Computed values

r2SCAN+rVV10 gives Ca2ZrS4 in Pnma a G of 35 GPa and a Young's modulus of 88 GPa.

r²SCAN predicts that the (0001) surface of TiNb4Te2S6 in P63/mmc has an E_surf of 0.66 J m-2.

r2SCAN+rVV10 predicts that GaSn3S7 in R-3 has a ΔE_vac across an isolated layer of 0.00 eV.

r2SCAN+rVV10 predicts that NpPd2Sb in Cm has a ρ of 11.31 g/cm^3, an E_coh of 4.87 eV/atom and a N(E_F) of 0.345 per eV per atom.

optB86b-vdW predicts that SbTe5 in P2/m has a net spin moment of 0.00 μB/atom.

r2SCANh gives lanthanum niobate in P21/c a net spin moment of 0.00 μB/atom.

r²SCAN predicts that Ba2NiCoN2 in C2/m has a ρ of 5.53 g/cm^3, a signed distance to the hull of all other phases (positive above) of 33 meV/atom, an E_coh of 4.38 eV/atom and a N(E_F) of 0.36 per eV per atom.

r2SCAN+rVV10 gives SrCrSb in P4/nmm a ΔE_f of -0.69 eV/atom.

GW (G0W0@r2SCAN) predicts that ScAl3N4 in Cm has a computed VBM–CBM gap of 5.43 eV.

HSE06 gives Cs2FeVSe4 in P4222 a computed VBM–CBM gap of 1.74 eV.

In the lab, Fe2O3 (hematite, R-3c) shows a density of 5.27 g/cm³ (initial density before shock). r2SCAN+U gives iron(III) oxide in Ia-3 a ρ of 5.07 g/cm^3 and a signed distance to the hull of all other phases (positive above) of 39 meV/atom.

r2SCAN+U+rVV10 predicts that MnFe6In4GaO18 in Pnnm has a noncollinear (NCL) energy gain ΔE vs. the lowest collinear (CL) state of 12.0 meV per magnetic atom, an energy gain of noncollinear order at fixed geometry of 13.5 meV per magnetic atom, a stabilisation energy of non-coplanar magnetic order with respect to the lowest-energy planar or collinear order of 0.0 meV per magnetic atom, an E(trial's own order) − E(lowest order found, collinear or not) of 12.0 meV per magnetic atom, an angle between the nearest non-collinear spins of 127 deg and a m_net per magnetic atom (spins free to rotate) of 0.42 μ_B.

r2SCAN+U gives LuNi7O8 in I4/mmm an atomic volume of 9.8 Å3/atom.

r²SCAN predicts that Zr3N in Pnma has a ΔE_f of -1.01 eV/atom.

r²SCAN gives Ba3B2 in P4/mbm an atomic volume of 30.9 Å3/atom.

r2SCAN+U predicts that Bi2FeO5 in Pmc21 has a ΔE_f of -1.32 eV/atom.

r²SCAN predicts that YGaO2 in P3m1 has an atomic volume of 14.3 Å3/atom.

r²SCAN predicts that CrZr4O8 in P21212 has a signed distance to the hull of all other phases (positive above) of 109 meV/atom and a N(E_F) of 0.07 per eV per atom.

r2SCAN+U gives Sr6LaCuAl4Os4O24 in P1 a maximum on-site magnetic moment of 1.27 μ_B, a μ_0M of 0.00 T and an energy of the lowest non-ferromagnetic order relative to the ferromagnetic state of -80.1 meV per magnetic atom.

r2SCAN+rVV10 predicts that SnNbF6 in C2/m has a ρ of 5.28 g/cm^3, a signed distance to the hull of all other phases (positive above) of 20 meV/atom and an E_coh of 4.92 eV/atom.

DD-RSH-CAM with spin-orbit coupling predicts that MgGa2SiAs4 in I-42m has a computed VBM–CBM gap of 1.64 eV.

r2SCAN+rVV10 predicts that CuMnVSe4 in Imma has a maximum on-site magnetic moment of 3.65 μ_B, a μ_0M of 0.42 T, a modulus of the electron spin polarization P(E_F) of 90 % and an energy of the lowest non-ferromagnetic order relative to the ferromagnetic state of 63 meV per magnetic atom.

HSE06 gives B17C5 in C2 a computed VBM–CBM gap of 3.78 eV.

r2SCAN+rVV10 gives Hg2Te in P3121 a net spin moment of 0.00 μB/atom.

r²SCAN gives AlGe5 in C2/m a ΔE_f of 0.03 eV/atom.

r2SCAN+U+rVV10 predicts that Nb2VO7 in Cc (remark: the magnetic order is undecided) has a maximum on-site magnetic moment of 0.78 μ_B, a μ_0M of 0.10 T and an energy of the lowest non-ferromagnetic order relative to the ferromagnetic state of 0.0 meV per magnetic atom.

r2SCAN+rVV10 gives ScVAsSe2 in R3m a ΔE_f of -1.11 eV/atom.

r2SCAN+U gives CuCdO2 in P2/c a computed VBM–CBM gap of 0.00 eV.

PET-MAD, harmonic, on a structure that the potential relaxed and DFT didn't gives GaSi3 in Cmce a MLIP-predicted lowest ω_opt(Γ) (< 0 if imaginary) of -26 cm⁻¹, a highest Γ-point phonon frequency without LO-TO splitting (machine-learning potential) of 514 cm⁻¹, a lowest phonon frequency at cell-doubling wavevectors from a machine-learning potential (negative if imaginary) of -32 cm⁻¹, a most negative phonon frequency (MLIP, 0 if no imaginary modes) of -32 cm⁻¹ and a maximum phonon frequency (machine-learning potential) of 514 cm⁻¹.

r2SCAN+U gives CuFeInO4 in Cm a maximum on-site magnetic moment of 3.82 μ_B, a μ_0M of 0.00 T and an energy of the lowest non-ferromagnetic order relative to the ferromagnetic state of -70 meV per magnetic atom.

HSE06 gives gadolinium disulfide in P21/c a computed VBM–CBM gap of 1.13 eV.

r²SCAN gives LiBe4H5(BH4)4 in I-4 an atomic volume of 17.4 Å3/atom.